DFT results

Task: estimate the CCSD(T) with measured sublimation enthalpies result for the reaction Ru(CH2CHCHCH2)(CO)3(g) + 11 N2O(g) → Ru(s) + 7 CO2(g) + 3 H2(g) + 11 N2(g).
Answer: change in enthalpy on reaction, ΔH, at 298 K -34.09 eV

Q: What does ωB97M(2) with measured sublimation enthalpies give for the reaction Mo(acac)3(g) + 9 H2O(g) → Mo(s) + 15 CO(g) + 39/2 H2(g) (acac: acetylacetonate) (remark: the same calculation in ωB97M-V missed its lab check)?
A: The change in enthalpy on reaction, ΔH, at 298 K is 17.99 eV.

Task: estimate the CCSD(T) with measured sublimation enthalpies result for the reaction Rh(cod)Cp(g) + 13 NH3(g) → Rh(s) + 13 HCN(g) + 43/2 H2(g) (cod: 1,5-cyclooctadiene).
Answer: change in enthalpy on reaction, ΔH, at 298 K 21.80 eV

Task: estimate the CCSD(T) with measured sublimation enthalpies result for the reaction IrCl(CO)3(g) + 1/6 B2H6(g) → Ir(s) + 1/3 BCl3(g) + 3 CO(g) + 1/2 H2(g).
Answer: change in enthalpy on reaction, ΔH, at 298 K 0.81 eV

Q: What does ωB97M(2) with measured sublimation enthalpies and rev-vdW-DF2's formation energy of the solid give for the reaction Ni(dmap)2(g) + SiH3N(CH3)2(g) → NiSi(s) + 2 CH3N(CH3)CH2C(CH3)O(g) + CH3NCH2(g) + 3 H2(g) (dmap: 1-dimethylamino-2-propoxide) (remark: the same calculation in ωB97M-V missed its lab check)?
A: The change in enthalpy on reaction, ΔH, at 298 K is 1.85 eV.

Q: What does ωB97M-V with measured sublimation enthalpies and rev-vdW-DF2's formation energy of the solid give for the reaction Co(Me-amd)2(g) + Si2H6(g) → CoSi2(s) + 2 CH3NC(CH3)NCH2(g) + 4 H2(g) (Me-amd: N,N'-dimethylacetamidinate) (remark: this method missed its lab check)?
A: The change in enthalpy on reaction, ΔH, at 298 K is -0.40 eV.

Q: What does CCSD(T) with measured sublimation enthalpies and rev-vdW-DF2's formation energy of the solid give for the overall reaction MoF6(g) + (7/2) SiH3N(CH3)2(g) = MoSi2(s) + (3/2) SiF4(g) + (7/2) HN(CH3)2(g) + (7/2) H2(g)?
A: The change in enthalpy on reaction, ΔH, at 298 K is -10.05 eV.

Task: estimate the ωB97M-V with measured sublimation enthalpies and rev-vdW-DF2's formation energy of the solid result for the reaction WOCl4(g) + 5/3 Si3H8(g) → WSi2(s) + 2 SiCl2(g) + SiO(g) + 20/3 H2(g) (remark: this method missed its lab check).
Answer: change in enthalpy on reaction, ΔH, at 298 K -0.70 eV

Task: estimate the CCSD(T) with measured sublimation enthalpies and rev-vdW-DF2's formation energy of the solid result for the reaction 5 Al(N(CH3)2)3(g) + TiCpCl3(g) → TiAl2(s) + 3 AlCl(g) + 15 CH3NCH2(g) + 5/2 C2H2(g) + 15/2 H2(g).
Answer: change in enthalpy on reaction, ΔH, at 298 K 29.60 eV